{"formula": "CaLiSn", "sg": "P-6m2", "xc": "AM05", "formation energy [eV per atom]": -0.55}
{"formula": "CrTa2W2Zr", "sg": "C2/m", "xc": "r2SCAN", "formation energy [eV per atom]": 0.21}